Calculated properties

At the RPBE level, cubic Li2PdAl (F-43m, No. 216) (remark: not checked against measurements) shows a Fermi surface area (both spin channels included) of 35.9 Å⁻², an average Fermi velocity of 9.07 ×10⁵ m/s and a g(E_F), electronic density of states per atom at the Fermi level of 0.382 states/(eV atom).
At the r2SCAN on HSE06 geometries level, a defect pair of a substitutional Ge impurity at the In site and a substitutional N impurity at the O site in cubic In2O3 (charge +3, spin 1/2, on the In site with 6 O at a mean 2.19 Å, about C1 symmetry, nucleus: O with 1 N at 1.35 Å and 2 In at 2.30 to 2.33 Å, 1.35 Å from the atom with the most spin) shows a C_Q(¹⁷O) of -11.4 MHz and a spin density integrated over the atom's Voronoi cell of 0.221 electrons.
At the r2SCAN on r2SCAN+rVV10 geometries level, a surface Ga atom (bonded to 6 O; 3.2 Å below the surface's top heavy atom; one of 4 alike) of hydroxylated β-Ga2O3(010) at a terminal OH coverage of 5.8 nm⁻² and a bridging OH coverage of 5.8 nm⁻² shows a Ga Bader charge (ground state) of 2.00 e and a q_Bader(Ga) with the core hole (hole charge included) of 2.41 e.
According to PBE0-D3(BJ)//ωB97X-D3(BJ), the gas-phase ion-pair formation e⁻ + GeMeBr → GeBr⁺ + CH3⁻ + e⁻ (remark: not checked against measurements) has a reaction threshold energy from thermochemistry at 0 K of 10.04 eV.